First-principles data

PtCuAl4 (I422) by PBEsol → E_form -0.5 eV atom⁻¹
Ag-Mo compound AgMo (Cmme, orthorhombic) by PBEsol → E_form 0.2 eV atom⁻¹
TaSiC2 (P-4m2, tetragonal) by PBEsol → E_form 0.0 eV atom⁻¹
Li-Al-Zn compound Li2AlZn (F-43m, cubic), 1:1 superlattice by r2SCAN → E_form -0.2 eV atom⁻¹